DFT results

Q: What does r2SCAN on r2SCAN+rVV10 geometries give for an O atom (bonded to H and O) of intact adsorbed H2O2 on bare (111)-oriented iridium surface (coverage 0.98 per nm²) (remark: at best metastable, as a reacted form is lower)?
A: The net Bader charge of the oxygen atom in the ground state is -0.57 e, the Bader charge of O with the core hole (hole charge included) is -0.50 e and the Bader electrons gained by the adsorbate upon core-hole creation (overestimates the charge transfer) is 0.80.

Task: estimate the r2SCAN+rVV10 result for a 3-layer stack of InSe in AbbA CaaC AccA stacking (sites lettered from the bottom, anions in capitals) (remark: not checked against measurements).
Answer: binding energy per interface between layers 14.82 meV Å⁻², potential step (top vacuum minus bottom vacuum) -0.1 mV and 2D sheet polarization normal to the plane (positive toward the top) -0.001 pC/m

Task: estimate the unimolecular rate theory on ωB97M-V//PBE0-D3(BJ) result for gaseous CH3CHCH2 (10 Pa in 100 Pa of N2) (remark: this method missed its lab check on main-group rates; faster routes may be missing).
Answer: upper-limit log10 k_tot (k_tot in s⁻¹), single-step unimolecular dissociation, all channels, 100 °C -34.7, upper-limit log10 k_tot (k_tot in s⁻¹), single-step unimolecular dissociation, all channels, 200 °C -23.9, upper-limit log10 k_tot (k_tot in s⁻¹), single-step unimolecular dissociation, all channels, 300 °C -16.9, upper-limit log10 k_tot (k_tot in s⁻¹), single-step unimolecular dissociation, all channels, 400 °C -11.9 and temperature at which the upper bound on the total single-step unimolecular decomposition rate constant reaches 0.01 s⁻¹ 765 °C

Task: estimate the ωB97X-D3(BJ) result for gaseous TiH3(SH) (name: trihydrido(sulfanyl)titanium).
Answer: distance from the titanium centre to a ligand hydrogen atom 1.686 angstrom, d(Ti–S) 2.244 angstrom, smallest H–Ti–H bond angle 109 degrees, widest angle at titanium between two Ti–H bonds 111 degrees and bond angle ∠(H–Ti–S) 109 degrees